Computed values

MS1 predicts that C$_{38}$H$_{22}$ (P2$_{1}$/c) (remark: doubtful) has an orientationally averaged effective hole mass (harmonic average) of 3.886 m_0. PBEsol predicts that LuK$_{3}$H$_{2}$F$_{4}$ (C2/m) (remark: doubtful) has an orientationally averaged effective hole mass (harmonic average) of 1.630 m_0. r2SCAN gives In$_{2}$CaSe$_{4}$ (P$\bar{4}$2m) (remark: doubtful) an orientationally averaged effective hole mass (harmonic average) of 1.741 m_0. r2SCAN predicts that TiZrSr$_{2}$O$_{6}$ (P4/mmm) (remark: doubtful) has an orientationally averaged effective hole mass (harmonic average) of 1.291 m_0. TASK gives HgCsN$_{3}$O$_{6}$ (R3) (-4.5% equibiaxial strain in (0001), other strain components zero) (remark: doubtful) an orientationally averaged effective hole mass (harmonic average) of 1.264 m_0. MN15-L predicts that HfYNO$_{2}$ (I2$_{1}$2$_{1}$2$_{1}$) has an orientationally averaged effective hole mass (harmonic average) of 1.009 m_0. WC predicts that 15R-ZnS (under +2.25% shear between [1$\bar{1}$00] and [11$\bar{2}$0]) has an orientationally averaged effective hole mass (harmonic average) of 0.465 m_0, a strain energy E$_{s}$ of 0.952 meV atom⁻¹ and a shear stress τ of 0.656 GPa. Experiment gives unstrained ZnS (phase not stated) a hole mass of 0.58 m_e. PBEsol+D3(BJ) gives alpha-CF$_{4}$ (C2/c) (at p = 1 GPa) (remark: doubtful) an orientationally averaged effective hole mass (harmonic average) of 7.569 m_0. r2SCAN gives Mg3Sc2O6 (R3m) an orientationally averaged effective hole mass (harmonic average) of 1.408 m_0. r2SCAN predicts that BiGaPd$_{2}$Hf$_{2}$ (P$\bar{4}$m2) (remark: doubtful: the gap is so narrow that the bands may be inverted) has an orientationally averaged effective hole mass (harmonic average) of 0.584 m_0. PBEsol gives BiSbO4 (Cmc21) (remark: doubtful) an orientationally averaged effective hole mass (harmonic average) of 1.644 m_0. HLE16 gives Ga4AlAs3Sb2 (Imm2) (at 0.5 GPa) an orientationally averaged effective hole mass (harmonic average) of 0.093 m_0. PBEsol predicts that Pb3CdSeTe3 (Cm) (at 2 GPa) (remark: doubtful: the gap is so narrow that the bands may be inverted) has an orientationally averaged effective hole mass (harmonic average) of 0.174 m_0. BLYP+D3(BJ) predicts that BaP$_{2}$O$_{4}$H$_{4}$ (Ccce) (+1% strain along [001], no Poisson relaxation) (remark: doubtful: it relaxed to a cell whose proportions differ from the given one's by over 8%) has an orientationally averaged effective hole mass (harmonic average) of 1.377 m_0, a strain energy E$_{s}$ of 0.440 meV atom⁻¹ and an applied uniaxial stress (σ > 0 for tension) of 0.777 GPa. SCAN+rVV10 predicts that AlIn$_{4}$CuTe$_{8}$ (P$\bar{4}$2m) has an orientationally averaged effective hole mass (harmonic average) of 0.220 m_0. PBEsol predicts that Cs2H2SSe (P-1) (P-1 order with 100% unlike pairs) (remark: doubtful) has an orientationally averaged effective hole mass (harmonic average) of 1.011 m_0.